First-principles data

Q: What does r2SCAN meta-GGA give for AgZn in No. 123?
A: The formation energy is -0.03 eV/atom.
Measurements on AgZn (β-brass (B2), Pm-3m) find a formation enthalpy of -0.0325 eV/atom (298 K).

Q: What does r2SCAN+rVV10 give for LuZrReZn in No. 99?
A: The formation energy is -0.24 eV/atom.